Simulation summary

| Crystal | Space group | Case | Functional | Result |
|---|---|---|---|---|
| ordered RuGe₀.₅Si₀.₅ | Pmn2₁ | +0.5% biaxial strain in the (001) plane | DFT (PBEsol) | length of lattice vector a 2.989 Å; unit-cell edge length b 5.890 Å; lattice parameter c 6.343 Å; mass per unit volume 9.006 g/cm3; ⟨d_NN⟩ 2.461 Å; shortest Ru–X distance (X in the first shell) 2.441 Å |
| ordered CdS₀.₅Te₀.₅ | P3m1 | - | DFT (PBEsol) | V/N 29.2 Å3/atom |